compound; symmetry; system; theory; result; experimental value
HfZrTiS6; P312; on the lattice of HfZrTiSe6; rVV10; theoretical smallest direct gap 1.009 eV; -
tetragonal Ru₂Pt intermetallic; I4/mmm; -; r2SCAN+rVV10; "density of states within about 0.2 eV of the Fermi level 0.841 states/eV per atom; mean Fermi velocity 5.670 10⁵ m/s; Drude plasma energy (mean over directions) 7.870 eV; Drude plasma energy (in the basal plane) 8.661 eV; Drude plasma energy (along c) 5.984 eV; resistivity times mean free path, ρλ (mean over directions) 5.402 10⁻¹⁶ Ω m²"; -
Nb4CN3; Amm2; -; AM05; density of states within about 0.2 eV of the Fermi level 0.390 states/eV per atom; -
tetragonal Ti₆Mn₄CoPd intermetallic; I4/mmm; -; r2SCAN meta-GGA; "density 6.953 g/cm³; mean distance to the nearest neighbour 2.551 Å; lattice constant a 4.223 Å; lattice constant c 18.01 Å; mean distance from the Ti site to its first shell of neighbours 2.701 Å"; -
orthorhombic cesium potassium palladium chloride CsKPdCl₄; Pmmm; -1.5% equibiaxial strain in (001); HSE06 hybrid DFT; theoretical band gap 3.21 eV; -
tetragonal palladium zinc arsenide Pd₅ZnAs; P4/mmm; -; r2SCAN+D3(BJ)-ATM; formation energy -0.44 eV per atom; -
orthorhombic platinum magnesium oxide Pt₃MgO₆; Cmmm; -; PET-OMat-S+D3(BJ) (machine-learned potential); volume 11.3 Å³ per atom; -
PbO2; I41/amd; -; MVS; theoretical band gap 0.66 eV; PbO2 (β, P42/mnm): optical gap = 1.7 eV